DFT results

Rb₂LiHgF₆ in Fm3̄m, No. 225 by PBEsol => incompressibility 43 GPa
Y₂Sc₃AlN₆ in Pm, No. 6, neutral point defect Y(Sc) (site 1 of 3), 24-atom simulation cell by HSE03 => calculated largest energy gap near the Fermi level 0.905 eV, calculated ε(lowest unoccupied) − ε(highest occupied) 0.905 eV
RbLiWO₄ in I4̄, No. 82, (100) surface, 8.6 Å thick layer by r²SCAN+D3(BJ) => E_vac − E_CBM 2.3 eV
Ca2SnS4 in Ama2, neutral S interstitial, 28-atom cell, from the pure elements by optB88-vdW (remark: doubtful: it includes the strain energy of another functional's geometry) => E_form 0.4 eV
Zn2WMoN4 in P-6m2, (11-20) surface, 4.3 Å film by rev-vdW-DF2 (remark: doubtful: it includes the strain energy of another functional's geometry) => surface energy per unit area 2.7 J/m²
Mg₂Hg₂ZnS₅ in Cm, No. 8, neutral point defect Hg(S) (next to 1 Hg and 3 Mg), 30-atom simulation cell by HSE06 => calculated largest energy gap near the Fermi level 1.327 eV, calculated ε(lowest unoccupied) − ε(highest occupied) 1.327 eV
Ga₄GeSb₂Te in I4̄2m, No. 121, (100) surface, 12.1 Å thick layer by LDA => ionisation energy 4.4 eV
Mg₃RhAl₃Si₂ in P6̄2m, No. 189, (101̄0) surface, 11.6 Å thick layer by HISS (remark: doubtful: it includes the strain energy of another functional's geometry) => surface energy per unit area 1.0 J/m²
Ba₂BiTaO₆ in C2/m, No. 12, point defect Cr(Bi), 1-in-4 replacement by r2SCAN => cell length a 10.40 Å, b-axis lattice constant 5.981 Å, unit-cell parameter c 6.024 Å, ⟨dNN⟩ (dopant site, 6-fold coordination) 2.113 Å, per-atom volume change ΔV/V0 -3.443 %
Ba₃Mg₂In₇ in R3̄m, No. 166 by PBEsol => density of states within about 0.4 eV of the Fermi energy 0.468 states/eV per atom, modulus of rigidity (Hill average) 24.19 GPa, Hill-averaged Young's modulus 60.24 GPa, single-crystal elastic constant C11 68.68 GPa, single-crystal elastic constant C12 21.04 GPa, single-crystal elastic constant C13 26.35 GPa
orthorhombic TlO₄Cl, (001) surface, 11.2 Å thick layer by HISS (remark: doubtful: it includes the strain energy of another functional's geometry) => surface energy per unit area 0.1 J/m²
Nb6WRh in I4/mmm by PBEsol => density of states within about 0.2 eV of the Fermi energy 0.739 states/eV per atom, modulus of rigidity (Hill average) 77.91 GPa, Hill-averaged Young's modulus 208.4 GPa, single-crystal elastic constant C11 312.0 GPa, single-crystal elastic constant C12 181.9 GPa, single-crystal elastic constant C13 151.8 GPa
In5AlSb6 in P-4m2, As substituting for Sb (site 2 of 3), 1 in 24 by LDA => calculated ε(lowest unoccupied) − ε(highest occupied) 0.000 eV
Mg₄Zn₃ in R3̄, No. 148, neutral point defect V(Zn), 28-atom simulation cell by HSE06 => density of states within about 0.4 eV of the Fermi energy 0.271 states/eV per atom
barium divanadate (Ba₂V₂O₇) in C2/m, No. 12 by HSE06 => atomic volume 18 Å³/atom
CuInTe2 in I-42d, Bi substituting for Te, 1 in 16 by PBEsol+D3 (remark: doubtful) => net spin magnetisation per cell 0.473 Bohr magnetons, largest on-site spin moment 0.124 Bohr magnetons
Hf₆Zn₄InPb in I4/mmm, No. 139 by MACE-MPA-0 (machine-learned potential) => modulus of rigidity (Hill average) 36.37 GPa, Hill-averaged Young's modulus 97.62 GPa, maximum phonon frequency at Γ (simulation cell) 177.4 1/cm, energy relative to the composition-weighted average of Hf₃Zn₂In and Hf₃Zn₂Pb in their P4/mmm forms 4.181 meV/atom, VRH Poisson's ratio 0.342, polycrystalline longitudinal sound velocity 3.598 km/s
Ra₂MgF₆ in I4/mmm, No. 139, (100) surface, 6.1 Å thick layer by HSE06 => surface energy per unit area 0.5 J/m²
V2W in P-3m1 by SevenNet-l3i5 (machine-learned potential) => incompressibility 206 GPa
Zn₄S₂SeTe in P4̄m2, No. 115, neutral point defect Se(Te), 32-atom supercell, elemental reference states by LDA (remark: doubtful: it includes the strain energy of another functional's geometry) => E_form -0.5 eV
AgAuCl4 in C2/c, sheet, 1 layer by r²SCAN+D3(BJ) (remark: doubtful) => mh* (harmonic average over directions) 2.098 m_0
SrRuCoO₆ in P312, No. 149, neutral point defect Ruᵢ, 27-atom simulation cell by TM (remark: doubtful: the moment doesn't fit the electron count, so bands are partly filled on this k-mesh) => calculated ε(lowest unoccupied) − ε(highest occupied) 0.000 eV
AgCu₃In in P1̄, No. 2, (001) surface, 18.2 Å thick layer by LDA => calculated VBM–CBM gap 0.0 eV
V5Cr3, (110) film, about 8 Å thick, with Mo for the outermost Cr by HSE06 => calculated VBM–CBM gap 0.0 eV